At the rev-vdW-DF2//r2SCAN+rVV10 level, the etch step *ReO3 + *Cl → ReO3Cl(g) (the Re is an adatom, and takes Cl from the terrace) on Re(0001) whose terrace holds 3.8 Cl atoms per nm² (A = 1.05 nm² per surface cell) (remark: not checked against measurements; other bonds change too) shows a reaction energy (to the separated products) of 3.79 eV, a reaction energy (to the adsorbed products, before desorption) of 0.25 eV, a desorption energy of the gaseous product of 3.54 eV and a desorption energy of the gaseous product (from its lowest adsorbed form found) of 2.93 eV.
At the ωB97M-V//r2SCAN+rVV10 level, the reaction O-H* + Hf(OiPr)4 → O-Hf(OiPr)3* + iPrOH (Hf(OiPr)4 = tetraisopropoxohafnium) at a full inhibitor layer of acetic acid (bound by AcOH + OH* → C2H3O2* + H2O; 3.4 per nm²) on amorphous SiO2 with 4.1 OH/nm² (slab cell with a surface area of 1.45 nm²) (remark: not checked against measurements; one patch of a glass that a learned potential made; the separated products may be too high; the slab has a lower form) shows a reaction energy (from the separated reactants to the separated products) of -0.85 eV.
According to optB88-vdW//rev-vdW-DF2, metal–ligand bond cleavage on Ir(211) (Ir(cyclo[C(CHCH3)CHCHCHCH])(chd)* → Ir(chd)* + cyclo[C(CHCH3)CHCHCHCH]*) (chd: 1,3-cyclohexadiene) (remark: this method puts whole depositions too far uphill) has a reaction energy (each species adsorbed separately) of -0.63 eV.
At the optB88-vdW//rev-vdW-DF2 level, the reaction MoCl* + H* → Mo* + HCl* on Mo/N-terminated β-Mo2N(001) (remark: this method puts whole depositions too far uphill) shows a reaction energy (each species adsorbed separately) of 2.38 eV.
At the rev-vdW-DF2 level, the dissociation of SiBrCl* into SiCl* and Br* on Si-terminated hexagonal MoSi2(10-11) (remark: not checked against measurements; the surface itself rearranges) shows a reaction energy (each species adsorbed separately) of -0.54 eV.
At the optB88-vdW//rev-vdW-DF2 level, SiHI3_ads → SiI3_ads + H_ads on silicon-terminated CoSi2(111) (remark: not checked against measurements) shows a reaction energy (each species adsorbed separately) of -0.97 eV.
At the r2SCAN+rVV10//rev-vdW-DF2 level, *SiBr3N(CH3)2 → *N(CH3)2 + *SiBr3 on the Si-terminated (111) facet of C54-TiSi2 (remark: not checked against measurements) shows a reaction energy (each species adsorbed separately) of -0.62 eV.
According to r2SCAN+rVV10, the reaction HfCp(NMe2)3 → C11H22HfN3* + H* (by C-H scission; HfCp(NMe2)3 = (cyclopentadienyl)tris(dimethylamido)hafnium) at a full inhibitor layer of iodoethane (bound by EtI → C2H4* + I* + ½ H2; 2.5 per nm²) on bare Ru(0001) (1.57 nm² cell) (remark: not checked against measurements; a product has no bond to the surface, and might desorb) has a reaction energy (from the separated reactants to the adsorbed products) of -0.35 eV.
According to r2SCAN+rVV10, the reaction [C4H10N]* + MoCl5 → Cl* + [C4H10N]MoCl4* at a full inhibitor layer of butylamine (bound by BuNH2 → C4H10N* + ½ H2; 5.9 per nm²), less one molecule per cell, on bare Mo(110) surface (slab cell with a surface area of 1.54 nm²) (remark: not checked against measurements) has a reaction energy (from the separated reactants to the adsorbed products) of -4.46 eV and a reaction energy (from the separated reactants to the separated products) of -0.80 eV.
According to optB88-vdW//r2SCAN+rVV10, the reaction HfCl4 → HfCl3* + Cl* on bare WC(0001), ending in W (slab cell with a surface area of 0.88 nm²) (remark: not checked against measurements) has a reaction energy (from the separated reactants to the adsorbed products) of -2.45 eV.
According to r2SCAN+rVV10//rev-vdW-DF2, the surface reaction Al(N(CH3)2)2Br(ads) → Al(N(CH3)2)2(ads) + Br(ads) on aluminum-terminated γ-TiAl(110) (remark: this method puts whole depositions too far uphill; the slab's lower magnetic state isn't used) has a reaction energy (each species adsorbed separately) of 0.31 eV.
According to rev-vdW-DF2, the reaction CoCp2* → Co(Cp)* + (Cp)* on Al/Co-terminated CoAl(110) (remark: this method puts whole depositions too far uphill; the program warned about an electronic state) has a reaction energy (each species adsorbed separately) of -1.50 eV.
At the RPBE//rev-vdW-DF2 level, the reaction Me-amd* + H2O* → HMe-amd* + OH* on Rh(111) (HMe-amd: N,N'-dimethylacetamidine, Me-amd: N,N'-dimethylacetamidinate) (remark: not checked against measurements) shows a reaction energy (each species adsorbed separately) of 0.59 eV.
At the rev-vdW-DF2//r2SCAN+rVV10 level, the reaction Al (second layer) + Ge (top layer) → Al (top layer) + Ge (second layer) (direct exchange between the top two layers; the two bonded atoms swap places directly, with no adatom or vacancy to help) on adsorbate-free Ge-terminated Si(001) surface with 2×1 periodicity (lateral cell area of 2.36 nm²) (remark: not checked against measurements) shows a reaction energy of -0.49 eV and a reaction energy (to the product, at the best site found) of -0.35 eV.
According to optB88-vdW//rev-vdW-DF2, the reaction NiCl2* + SiI3* → NiCl* + SiClI3* on Si-terminated NiSi2(111) (remark: this method puts whole depositions too far uphill) has a reaction energy (each species adsorbed separately) of 0.42 eV.
At the HSE06-D3(BJ)//r2SCAN+rVV10 level, the reaction O-H* + O-Mg(C5H5)* → (O)2Mg* + CpH (later ligand exchange; following O-H* + MgCp2 → O-Mg(C5H5)* + CpH; the grafted Mg is bonded to one O and one OH of the surface) on amorphous InGaZnO4 with 6.9 OH/nm² (lateral cell area of 1.16 nm²) (remark: not checked against measurements; may be largely strain; one patch of a glass that a learned potential made) shows a reaction energy (to the separated products) of 1.29 eV, a reaction energy (to the adsorbed products, before desorption) of 0.41 eV and a desorption energy of the gaseous product of 0.88 eV.
According to optB88-vdW//rev-vdW-DF2, the elementary step CHCO* + * → CHC* + O* on Co(0001) (remark: not checked against measurements) has a reaction energy (each species adsorbed separately) of -0.45 eV.
According to rev-vdW-DF2 on r2SCAN+rVV10 geometries, the reaction Ge-O + H2O → Ge-OH + H-O of one molecule with one Ge-O bond in GeO2 in non-crystalline form (mean of representative bonds, n = 3) (remark: the same calculation in r2SCAN+rVV10 missed its lab check on reaction energies; a learned potential made the glass; at some sites the attacked bond doesn't fully break) has a reaction energy (from the free gas and the empty glass, negative if favourable) of 0.18 eV.
According to optB88-vdW//rev-vdW-DF2, the bond-breaking step that turns adsorbed CH3C(CH)N into adsorbed CH3C(C)N plus hydrogen adatom on Al/Ni-terminated NiAl(110) (remark: not checked against measurements) has a reaction energy (each species adsorbed separately) of 0.52 eV.
At the rev-vdW-DF2 level, the elementary step CH3CHCH2* + * → CH2CHCH2* + H* on Cu(111) (remark: not checked against measurements) shows a reaction energy (each species adsorbed separately) of 0.34 eV.
At the r2SCAN+rVV10 level, the reaction Hf(NMe2)4 → C8H23HfN4* + H* (by C-H scission; Hf(NMe2)4 = tetrakis(dimethylamido)hafnium) at a full inhibitor layer of benzenethiol (bound by PhSH → C6H5* + S* + ½ H2; 2.0 per nm²) on bare W(110) surface (slab cell with a surface area of 1.48 nm²) (remark: not checked against measurements; a product has no bond to the surface, and might desorb) shows a reaction energy (from the separated reactants to the adsorbed products) of -0.72 eV.
According to r2SCAN+rVV10//rev-vdW-DF2, Al(CH3)Cl2_ads → Al(CH3)Cl_ads + Cl_ads on aluminum-terminated Al3Ta(110) (remark: this method puts whole depositions too far uphill) has a reaction energy (each species adsorbed separately) of 0.54 eV.
According to rev-vdW-DF2 on r2SCAN+rVV10 geometries, the reaction Si-CH3 + NH3 → Si-NH2 + CH4 of one molecule with one Si-CH3 bond in porous OSG low-k dielectric (SiCOH) with Si:CH3 = 3:2 (represented by Si27C18O45H54) (at one 1.84 Å bond picked for a low transition state and for a low product, with the attacked Si bonded to 3 O and 1 C, and the leaving C to 3 H and 1 Si at angles of 111°, 111° and 111° to the bond) (remark: the same calculation in r2SCAN+rVV10 missed its lab check on reaction energies; the glass is a bond-switching model) has a reaction energy (from the free gas and the empty glass, with the by-product removed to the gas, negative if favourable) of -0.72 eV.
According to RPBE//rev-vdW-DF2, the cleavage of cyclo[CH(SiH2)CHCHCHCH]* to C5H5* and SiH2* over Si-terminated RhSi(011) (MnP-type cell with b < a < c) (remark: not checked against measurements) has a reaction energy (each species adsorbed separately) of 0.37 eV.
At the rev-vdW-DF2//r2SCAN+rVV10 level, the reaction Cl* + H* → HCl(g) (recombinative desorption) at neighbouring atoms of two dimers in one row (Si-Cl and Ge-H) on Si0.5Ge0.5(001)-(2×1) with H background coverage around the reaction site, fully strained to Si (−2.0%) (lateral cell area of 2.36 nm²) (remark: not checked against measurements; a state with two lone dangling bonds may have a lower, spin-polarized form; one random arrangement of the alloy) shows a reaction energy (to the separated products) of 2.78 eV.
According to optB88-vdW//rev-vdW-DF2, the reaction NbBr5* + H* → NbBr4* + HBr* on Si-terminated NbSi2(10-12) (remark: this method puts whole depositions too far uphill) has a reaction energy (each species adsorbed separately) of 0.80 eV.
At the optB88-vdW//rev-vdW-DF2 level, the dissociation of adsorbed acac into adsorbed CH3C(O)CHC(CH2)O and H on Pt(111) (acac: acetylacetonate) (remark: not checked against measurements) shows a reaction energy (each species adsorbed separately) of -0.17 eV.
According to optB88-vdW//r2SCAN+rVV10, the reaction N-H* + MoO2Br2 → N-MoOBr2(OH)* on amorphous Si3N4 with 4.3×10¹⁴ cm⁻² NH2 and 4.3×10¹⁴ cm⁻² NH (slab cell with a surface area of 1.16 nm²) (remark: not checked against measurements; its edge-sharing tetrahedra may be unusually reactive; one patch of a glass that a learned potential made; the product is barely a minimum; the slab has a lower form) has a reaction energy (from the separated reactants to the adsorbed products) of -0.76 eV.
According to rev-vdW-DF2, the Langmuir–Hinshelwood step HI* + O* → OH* + I* on Si-terminated TaSi2(10-12) (remark: not checked against measurements; the surface itself rearranges) has a reaction energy (each species adsorbed separately) of -0.94 eV.
According to r2SCAN+rVV10//rev-vdW-DF2, the reaction Al(CH3CH(CH2)CH3)* → Al* + CH3CH(CH2)CH3* on Al/Rh-terminated RhAl(110) (remark: this method puts whole depositions too far uphill) has a reaction energy (each species adsorbed separately) of 0.92 eV.
According to HSE06-D3(BJ)//r2SCAN+rVV10, the reaction OH* + BuSH → SBu* + H2O (BuSH = butanethiol) on amorphous WO3 with 4.1 OH per nm² (a model of tungsten's native oxide) (1.46 nm² cell) (remark: not checked against measurements; one patch of a glass that a learned potential made) has a reaction energy (from the separated reactants to the separated products) of -0.33 eV.
According to optB88-vdW//r2SCAN+rVV10, the reaction BuPO3H2 → O2P(OH)Bu* + H* (by O-H scission; BuPO3H2 = butylphosphonic acid) on amorphous Ta2O5 with 4.7 OH/nm² (slab cell with a surface area of 1.27 nm²) (remark: not checked against measurements; one patch of a glass that a learned potential made; the slab has a lower form) has a reaction energy (from the separated reactants to the adsorbed products) of -1.95 eV.